First-principles data

rhombohedral ordered Mg0.5Cd0.5Te in R3m, No. 160, valence-band holes
functional: r2SCAN + SOC
highest power factor over relaxation time (300 K): 6.7 ×10¹⁰ W/(m K² s)
highest power factor over relaxation time (600 K): 18 ×10¹⁰ W/(m K² s)
highest power factor over relaxation time (900 K): 31 ×10¹⁰ W/(m K² s)

monoclinic In2SiTe6 in C2/c, No. 15, free carriers (electrons)
functional: HSE06 + SOC
highest power factor over relaxation time (300 K): 13 ×10¹⁰ W/(m K² s)
highest power factor over relaxation time (600 K): 24 ×10¹⁰ W/(m K² s)
highest power factor over relaxation time (900 K): 29 ×10¹⁰ W/(m K² s)

orthorhombic InI in Cmcm, No. 63, valence-band holes
functional: HSE06 + SOC
highest power factor over relaxation time (300 K): 7.6 ×10¹⁰ W/(m K² s)
highest power factor over relaxation time (600 K): 22 ×10¹⁰ W/(m K² s)
highest power factor over relaxation time (900 K): 38 ×10¹⁰ W/(m K² s)

LaWN3 in R3c, electrons
functional: HSE06 + SOC
highest power factor over relaxation time (300 K): 17 ×10¹⁰ W/(m K² s)
highest power factor over relaxation time (600 K): 41 ×10¹⁰ W/(m K² s)
highest power factor over relaxation time (900 K): 68 ×10¹⁰ W/(m K² s)

monoclinic Ga3BN4 in Cm, No. 8, free carriers (electrons)
functional: HSE06 + SOC
highest power factor over relaxation time (300 K): 2.2 ×10¹⁰ W/(m K² s)
highest power factor over relaxation time (600 K): 6.0 ×10¹⁰ W/(m K² s)
highest power factor over relaxation time (900 K): 11 ×10¹⁰ W/(m K² s)

orthorhombic CrHgO4 in Cmcm, No. 63, free carriers (electrons)
functional: HSE06 + SOC
highest power factor over relaxation time (300 K): 8.1 ×10¹⁰ W/(m K² s)
highest power factor over relaxation time (600 K): 20 ×10¹⁰ W/(m K² s)
highest power factor over relaxation time (900 K): 33 ×10¹⁰ W/(m K² s)

tetragonal ordered Sr0.75Ca0.25Se in P4/mmm, No. 123, free carriers (electrons)
functional: r2SCAN + SOC
highest power factor over relaxation time (300 K): 10 ×10¹⁰ W/(m K² s)
highest power factor over relaxation time (600 K): 28 ×10¹⁰ W/(m K² s)
highest power factor over relaxation time (900 K): 49 ×10¹⁰ W/(m K² s)

Ag2SnSeS2 in Cmc21, holes
functional: r2SCAN + SOC
remark: The undoped crystal's own electrons and holes change the coefficient by 10 μV/K or more up to 10¹⁹ per cm³ at 600 K and up to 10²⁰ at 900 K, and the second set's often at heavier doping and lower temperature too. Those values, of which some even have their sign reversed, hang on the gap, and on giving electrons and holes the same relaxation time. r2SCAN usually makes a gap too narrow. HSE06 gives these bands a gap of 1.04 eV
highest power factor over relaxation time (300 K): 16 ×10¹⁰ W/(m K² s)
highest power factor over relaxation time (600 K): 34 ×10¹⁰ W/(m K² s)
highest power factor over relaxation time (900 K): 46 ×10¹⁰ W/(m K² s)

rhombohedral BiAlCdTe in R3m, No. 160, valence-band holes
functional: r2SCAN + SOC
remark: The undoped crystal's own electrons and holes change the coefficient by 10 μV/K or more up to 10¹⁸ per cm³ at 300 K, up to 10¹⁹ at 600 K and up to 10¹⁹ at 900 K, and the second set's often at heavier doping and lower temperature too. Those values, of which some even have their sign reversed, hang on the gap, and on giving electrons and holes the same relaxation time. r2SCAN can close a real gap. HSE06 gives these bands a gap of 0.08 eV
highest power factor over relaxation time (with a coefficient of at least 100 microvolt per K, 300 K): 1.9 ×10¹⁰ W/(m K² s)
highest power factor over relaxation time (with a coefficient of at least 100 microvolt per K, 600 K): 9.5 ×10¹⁰ W/(m K² s)

rhombohedral WTeO6 in R-3, No. 148, free carriers (electrons)
functional: HSE06 + SOC
highest power factor over relaxation time (300 K): 9.5 ×10¹⁰ W/(m K² s)
highest power factor over relaxation time (600 K): 26 ×10¹⁰ W/(m K² s)
highest power factor over relaxation time (900 K): 45 ×10¹⁰ W/(m K² s)

rhombohedral GaCdSbSe in R3m, No. 160, valence-band holes
functional: r2SCAN + SOC
remark: The undoped crystal's own electrons and holes change the coefficient by 10 μV/K or more up to 10¹⁸ per cm³ at 600 K and up to 10¹⁸ at 900 K, and the second set's often at heavier doping and lower temperature too. Those values hang on the gap, and on giving electrons and holes the same relaxation time. r2SCAN usually makes a gap too narrow. HSE06 gives these bands a gap of 0.74 eV
highest power factor over relaxation time (with a coefficient of at least 100 microvolt per K, 300 K): 2.6 ×10¹⁰ W/(m K² s)
highest power factor over relaxation time (with a coefficient of at least 100 microvolt per K, 600 K): 9.7 ×10¹⁰ W/(m K² s)
highest power factor over relaxation time (with a coefficient of at least 100 microvolt per K, 900 K): 20 ×10¹⁰ W/(m K² s)

Ga2SbP in P-4m2, electrons
functional: r2SCAN + SOC
remark: The undoped crystal's own electrons and holes change the coefficient by 10 μV/K or more up to 10¹⁸ per cm³ at 600 K and up to 10¹⁹ at 900 K, and the second set's often at heavier doping and lower temperature too. Those values hang on the gap, and on giving electrons and holes the same relaxation time. r2SCAN usually makes a gap too narrow. HSE06 gives these bands a gap of 0.68 eV
highest power factor over relaxation time (with a coefficient of at least 100 microvolt per K, 300 K): 4.3 ×10¹⁰ W/(m K² s)
highest power factor over relaxation time (with a coefficient of at least 100 microvolt per K, 600 K): 15 ×10¹⁰ W/(m K² s)

orthorhombic CdHg2Te2S in Cmc21, No. 36, valence-band holes
functional: r2SCAN + SOC
remark: The undoped crystal's own electrons and holes change the coefficient by 10 μV/K or more up to 10¹⁸ per cm³ at 300 K, up to 10¹⁹ at 600 K and up to 10²⁰ at 900 K, and the second set's often at heavier doping and lower temperature too. Those values, of which some even have their sign reversed, hang on the gap, and on giving electrons and holes the same relaxation time. r2SCAN usually makes a gap too narrow. HSE06 gives these bands a gap of 0.47 eV
highest power factor over relaxation time (300 K): 4.8 ×10¹⁰ W/(m K² s)
highest power factor over relaxation time (600 K): 13 ×10¹⁰ W/(m K² s)
highest power factor over relaxation time (900 K): 23 ×10¹⁰ W/(m K² s)

monoclinic Sn3Sr2O8 in C2/m, No. 12, free carriers (electrons)
functional: HSE06 + SOC
highest power factor over relaxation time (300 K): 2.5 ×10¹⁰ W/(m K² s)
highest power factor over relaxation time (600 K): 7.1 ×10¹⁰ W/(m K² s)
highest power factor over relaxation time (900 K): 13 ×10¹⁰ W/(m K² s)

orthorhombic TaAgRb2S4 in Fddd, No. 70, free carriers (electrons)
functional: r2SCAN + SOC
highest power factor over relaxation time (300 K): 10 ×10¹⁰ W/(m K² s)
highest power factor over relaxation time (600 K): 11 ×10¹⁰ W/(m K² s)
highest power factor over relaxation time (900 K): 12 ×10¹⁰ W/(m K² s)

paradamite (Zn2AsO5H), valence-band holes
functional: r2SCAN + SOC
highest power factor over relaxation time (300 K): 16 ×10¹⁰ W/(m K² s)
highest power factor over relaxation time (600 K): 22 ×10¹⁰ W/(m K² s)
highest power factor over relaxation time (900 K): 24 ×10¹⁰ W/(m K² s)